DFT results

A surface Ti atom (bonded to 8 Si, and to Cl of the adsorbate; 0.1 Å above the adsorbate-free surface's top heavy atom; one of 2 alike) beside intact adsorbed WCl5 on bare C54-phase TiSi2(001) (adsorbed at an areal density of 0.64/nm²) was studied in RPBE ΔSCF on r2SCAN+rVV10 geometries (remark: its lab check passed, but had no case like this; the thin slab distorts; the surface is metastable, as it has a lower form; at best metastable, as a reacted form is lower), where its Ti 2p3/2 BE shift from the substrate signal equals 0.65 eV.

A surface Ti atom (bonded to 5 O, and to I of the adsorbate; 0.8 Å below the adsorbate-free surface's top heavy atom) beside reacted SiH2I2 (split into H2ISi (on O and Ti) and I (on Ti)) on clean anatase TiO2(101) surface (adsorbed at an areal density of 0.86/nm²) was studied in r2SCAN ΔSCF on r2SCAN+rVV10 geometries (remark: its lab check passed, but had no case like this; other products may be lower; less sure, as electrons probably drifted into a level that the hole pulls down; less sure for a transition metal in a compound), where its Ti 2p3/2 BE shift from the substrate signal equals -0.24 eV and its Ti 2p3/2 XPS shift due to final-state effects, measured from the substrate's own peak equals 0.09 eV.